Computed values

formula; space group; case; theory; electron affinity [eV]
CdZn₂Se₃; Imm2; (010) surface plane, 6.2 Å thick film; DFT (PBE); 4.06
CsLaNF; R3m; (11-20) surface plane, 5.8 Å thick film; DFT (PBE); 1.26